crystal, case, method, frequency of the lowest Γ-point optical mode (negative values denote imaginary frequencies) [1/cm]
L10 CuAu, -0.8% uniaxial strain along [001], HSE06, 131.7